[PBEsol] Ir3Pd [Pmmn] (remark: without LO-TO splitting): maximum zone-center phonon frequency (no LO-TO splitting) = 221 cm⁻¹
[PET-OMat-S (machine-learned potential)] AgZn5 [Cmmm], -2.4% (001) biaxial strain: ΔE vs. the undeformed cell = 2.649 meV/atom, average in-plane stress (tensile positive) = -1.397 GPa
[PBEsol] NbAl6 [C2/m]: compression modulus = 99 GPa
[HSE06] Cs2InSbI6 [Fm-3m]: theoretical VBM–CBM gap = 0.2 eV
[PBEsol] PbS2 [P4/nmm] (remark: without LO-TO splitting): maximum zone-center phonon frequency (no LO-TO splitting) = 207 cm⁻¹
[TASK] Na2Li2TiS2O2 [C2/m]: median of the optical transition energies = 5.304 eV
[TM] 8H-ZnS, initially P63mc: theoretical smallest valence-to-conduction band gap at the same k-point = 2.329 eV; vs lab value: band gap = 3.83 eV (8H)
[HSE06] HgGaAlSe3Te [P1]: compression modulus = 34 GPa